Crystal & Space group & Case & Method & Result \\
\hline
Au5Zn2Al2 & #12 & (010) face, 8.7 Å slab & HSE06 & density of states within about 0.2 eV of the Fermi level 0.273 states/eV per atom \\
YTi2Ga2 & #139 & (100) face, 4.0 Å slab & LDA & density of states within about 0.2 eV of the Fermi level 1.323 states/eV per atom; spin polarisation near the Fermi level 17.09 %; largest spin moment on one atom 1.011 μB \\
α-tungsten monoboride & #141 & (100) face, 4.7 Å slab & PBEsol & density of states within about 0.2 eV of the Fermi level 0.567 states/eV per atom \\
YNi2Al2 & #139 & (100) face, 3.9 Å slab & HSE12s+SOC & density of states within about 0.2 eV of the Fermi level 0.927 states/eV per atom \\